* (001) Sn3KAs3 surface in Pnma, orthorhombic: RPBE (remark: on (001), C next to K, O to K and Sn) dissociative adsorption barrier of gas-phase CO2 (RPBE) 1.181 eV, DFT-RPBE CO2 dissociation barrier relative to the adsorbed molecule 1.32 eV, transition-state energy ETS for dissociative adsorption of CO2 with the RPBE functional 1.18 eV
* Zr5TcZn4 in P4/mmm, (001) surface: RPBE (remark: on the Zr side of (001), with the saddle 2.26 eV below the gas) dissociative adsorption barrier of gas-phase CO2 (RPBE) 0.00 eV
* (102) Ga2GeTe surface in I-42d, tetragonal: RPBE (remark: on (102), C next to Ge, O to Ga) dissociative adsorption barrier of gas-phase CO2 (RPBE) 1.38 eV
* (001) AlY2Ge surface in Amm2, orthorhombic: RPBE (remark: on the first side of (001), with the saddle 1.07 eV below the gas) dissociative adsorption barrier of gas-phase CO2 (RPBE) 0.00 eV
* (10-11) Ga2Ho surface in P6/mmm, hexagonal: RPBE (remark: on (10−11), with the saddle 0.32 eV below the gas) dissociative adsorption barrier of gas-phase CO2 (RPBE) 0.00 eV